Simulation summary

fcc Ni, ε_biax = +0.8% in the (111) plane / DFT (PBEsol) / average DOS within approximately ±0.2 eV of the Fermi level: 1.757 states/eV per atom / average band velocity magnitude at EF: 2.755 10⁵ m/s / spin polarization near the Fermi level: -79.52 % / largest local spin magnetic moment μ_spin: 0.632 μ_B [expt.: unstrained Ni (fcc, Fm-3m): ordered moment 0.6 μB (for Ni, 0 K, neutron diffraction)]
SnCdSSe in #187, at 4 GPa / DFT-LDA / average DOS within approximately ±0.2 eV of the Fermi level: 0.345 states/eV per atom
CuTaS₃ in #38, in the NaTaS₃ lattice / LAK / average DOS within approximately ±0.2 eV of the Fermi level: 0.121 states/eV per atom
NbS₂ in #164 / LDA+SOC / average DOS within approximately ±0.2 eV of the Fermi level: 0.543 states/eV per atom / average band velocity magnitude at EF: 4.879 10⁵ m/s
purple plague (AuAl₂) in #225, at 20 GPa / DFT (PBEsol) / average DOS within approximately ±0.2 eV of the Fermi level: 0.281 states/eV per atom / average band velocity magnitude at EF: 11.07 10⁵ m/s / ħω_p (directional average): 7.916 eV / mean ρ0 × λ over crystal directions: 9.452 10⁻¹⁶ Ω m²
MnFeNi2 in C2/m, -1% uniaxial strain along [100] / DFT (PBE) (remark: not the ground state) / average DOS within approximately ±0.2 eV of the Fermi level: 1.525 states/eV per atom / average band velocity magnitude at EF: 2.159 10⁵ m/s / spin polarization near the Fermi level: 7.09 % / largest local spin magnetic moment μ_spin: 2.128 μ_B / total energy per atom referenced to zero strain: 1.235 meV per atom / uniaxial stress σ (positive in tension): -3.169 GPa
Zr₃Mo₂N₅ in #166, -1.5% (0001) biaxial strain, out-of-plane dimension fixed / DFT (PBEsol) / average DOS within approximately ±0.2 eV of the Fermi level: 0.458 states/eV per atom / total energy per atom referenced to zero strain: 10.96 meV per atom / average of the two in-plane principal stresses (tension taken as positive): -10.67 GPa
MgAg₆ in #139, +1% uniaxial deformation along [100] / DFT (PBEsol) / average DOS within approximately ±0.2 eV of the Fermi level: 0.282 states/eV per atom / total energy per atom referenced to zero strain: 0.239 meV per atom / uniaxial stress σ (positive in tension): 0.390 GPa
WN in #187, in the WC lattice / DFT (PBE) / average DOS within approximately ±0.2 eV of the Fermi level: 0.519 states/eV per atom / average band velocity magnitude at EF: 6.830 10⁵ m/s
SnMoSTe₃ in #156, in the TiMoSTe₃ lattice / rev-vdW-DF2 / average DOS within approximately ±0.2 eV of the Fermi level: 0.439 states/eV per atom
TaWGe₂ in #166 / DFT (PBE) / average DOS within approximately ±0.2 eV of the Fermi level: 0.854 states/eV per atom / average band velocity magnitude at EF: 3.779 10⁵ m/s
Hf₃C₂ in #194, in the Ti₃C₂ lattice / r2SCAN meta-GGA / average DOS within approximately ±0.2 eV of the Fermi level: 0.152 states/eV per atom
SbNbSe₄, 2D slab, biaxially strained in plane by +1.5% / RPBE / average DOS within approximately ±0.2 eV of the Fermi level: 0.206 states/eV per atom
WTiO₄ in #65, +3% uniaxial deformation along [010] / DFT (PBE) / average DOS within approximately ±0.2 eV of the Fermi level: 0.623 states/eV per atom / total energy per atom referenced to zero strain: 10.88 meV per atom / uniaxial stress σ (positive in tension): 10.46 GPa
NbMoRu2 in P4/mmm, +1.5% biaxial strain in the (100) plane, other dimensions held / MS2 / average DOS within approximately ±0.2 eV of the Fermi level: 1.103 states/eV per atom / total energy per atom referenced to zero strain: 12.87 meV per atom / average of the two in-plane principal stresses (tension taken as positive): 8.841 GPa
MgAl in #166, +0.5% uniaxial deformation along [11̄00] / MS2 / average DOS within approximately ±0.2 eV of the Fermi level: 0.417 states/eV per atom / average band velocity magnitude at EF: 11.51 10⁵ m/s